DFT results

We ran DFT-r2SCAN on a FePd3Cu(0 1 0) slab [Cmcm] (d_slab = 8.9 Å) and found that its E_surf is 1.5 J/m². We ran r2SCAN+SOC on a neutral missing tellurium atom (site 3 of 4) in NbMo2Se2Te4 [P3m1] (36-site supercell) (remark: doubtful: the cells may differ in a second way, such as a distortion that only some of them made, so their differences needn't come from the stated change) and found that its density of states within about 0.4 eV of the Fermi energy is 0.420 states/eV per atom.